formula	symmetry	case	method	remark	result
triclinic NiAsO3	P1	Cu at an interstitial site (Cu_{i})	r²SCAN	may include the filling of a band	interstitial copper binding energy -2.57 eV
orthorhombic NbScP	Pnma	Cu at an interstitial site (Cu_{i})	r²SCAN	with a doubt in its output	interstitial copper binding energy -2.63 eV
orthorhombic Zn4CdTe4S	Imm2	Cu at an interstitial site (Cu_{i})	r²SCAN+rVV10	may include the filling of a band	interstitial copper binding energy -2.30 eV
beta-NiMn	-	Cu at an interstitial site (Cu_{i})	r²SCAN	with the framework broken	interstitial copper binding energy -4.44 eV
hexagonal Sc2GeN	P63/mmc	Cu at an interstitial site (Cu_{i})	r²SCAN	-	interstitial copper binding energy -0.55 eV; ΔV_rel(Cu_i) 12.9 Å^3; change in total magnetization of the cell upon insertion of one Cu atom 0.00 μ_B
monoclinic Zr3Ca2O8	C2/m	Cu at an interstitial site (Cu_{i})	r²SCAN	may include the filling of a band	interstitial copper binding energy -3.46 eV
Gd2WO6	P212121	interstitial Cu	r²SCAN	-	interstitial copper binding energy -2.65 eV; ΔV_rel(Cu_i) 6.4 Å^3; change in total magnetization of the cell upon insertion of one Cu atom 1 μ_B
monoclinic Cd2Mg2TeSe3	C2	Cu at an interstitial site (Cu_{i})	r²SCAN+rVV10	may include the filling of a band	interstitial copper binding energy -2.31 eV
orthorhombic AlBa4Si3	Pmm2	Cu at an interstitial site (Cu_{i})	r²SCAN	-	interstitial copper binding energy -0.67 eV; ΔV_rel(Cu_i) 12.7 Å^3; change in total magnetization of the cell upon insertion of one Cu atom -1.24 μ_B
Zn2SiO4	Pbca	interstitial Cu	r²SCAN	may include the filling of a band	interstitial copper binding energy -3.15 eV
tetragonal ZnPd15Th4	P4/mmm	Cu at an interstitial site (Cu_{i})	r²SCAN	with the framework broken	interstitial copper binding energy -1.02 eV
orthorhombic GaNi9B8	Cmcm	Cu at an interstitial site (Cu_{i})	r²SCAN	with one B atom pushed out of its site, with the framework broken	interstitial copper binding energy -2.17 eV
hexagonal TaLiO2	P63/mmc	Cu at an interstitial site (Cu_{i})	r²SCAN	may include the filling of a band	interstitial copper binding energy -6.95 eV
rhombohedral Hf2CN	R-3m	Cu at an interstitial site (Cu_{i})	r²SCAN	-	interstitial copper binding energy -6.37 eV; ΔV_rel(Cu_i) 15.7 Å^3; change in total magnetization of the cell upon insertion of one Cu atom 0.00 μ_B
BaSrO2	R-3m	interstitial Cu	r²SCAN	may include the filling of a band	interstitial copper binding energy -3.75 eV
cubic CdMg3Se4	P-43m	Cu at an interstitial site (Cu_{i})	r²SCAN+rVV10	may include the filling of a band	interstitial copper binding energy -2.34 eV
wurtzite-derived manganese germanium nitride	-	Cu at an interstitial site (Cu_{i})	r²SCAN	with the framework broken	interstitial copper binding energy -4.25 eV